With phonons alone in r2SCAN, at 300 K, we obtain for BaPtZn2 (space group No. 63) a mean free path of electrons at 300 K in r2SCAN of 6.4 nm.
With phonons alone in r2SCAN, at 300 K, we obtain for Heusler MgPd2In a mean free path of electrons at 300 K in r2SCAN of 16.1 nm.
Calculations on ScGaAl3 (space group No. 65) with phonons alone in r2SCAN, at 300 K yield a mean free path of electrons at 300 K in r2SCAN of 14.1 nm.
Calculations on ScAg4 (space group No. 87) with phonons alone in r2SCAN, at 300 K yield a mean free path of electrons at 300 K in r2SCAN of 18.0 nm.
With phonons alone in r2SCAN, at 300 K, we obtain for BaAg2GeAs (space group I4mm) a mean free path of electrons at 300 K in r2SCAN of 10.0 nm.
Calculations on ThZr2B6 (space group P6/mmm) with phonons alone in r2SCAN, at 300 K yield a mean free path of electrons at 300 K in r2SCAN of 41.3 nm.
Calculations on LuCd3 (space group No. 63) with phonons alone in r2SCAN, at 300 K yield a mean free path of electrons at 300 K in r2SCAN of 11.8 nm.
With phonons alone in r2SCAN, at 300 K, we obtain for Li3Pd2 (space group No. 166) a mean free path of electrons at 300 K in r2SCAN of 33.8 nm.
Calculations on NiBeSi (space group No. 216) with phonons alone in r2SCAN, at 300 K yield a mean free path of electrons at 300 K in r2SCAN of 4.1 nm.
Calculations on Li2Pt3 (space group No. 166) with phonons alone in r2SCAN, at 300 K yield a mean free path of electrons at 300 K in r2SCAN of 19.3 nm.
Calculations on LiPt2Ag2 (space group R-3m) with phonons alone in r2SCAN, at 300 K yield a mean free path of electrons at 300 K in r2SCAN of 27.0 nm.
With phonons alone in r2SCAN, at 300 K, we obtain for L12 Pt3In (space group No. 221) a mean free path of electrons at 300 K in r2SCAN of 5.8 nm.
Calculations on Li2PdPtH2 (space group No. 47) with phonons alone in r2SCAN, at 300 K yield a mean free path of electrons at 300 K in r2SCAN of 29.8 nm.
With phonons alone in r2SCAN, at 300 K, we obtain for AuIn (space group P63/mmc) a mean free path of electrons at 300 K in r2SCAN of 9.2 nm.
Calculations on MgPdCuBe (space group No. 129) with phonons alone in r2SCAN, at 300 K yield a mean free path of electrons at 300 K in r2SCAN of 12.0 nm.
With phonons alone in r2SCAN, at 300 K, we obtain for NaMg2RhPd2 (space group No. 123) a mean free path of electrons at 300 K in r2SCAN of 37.6 nm.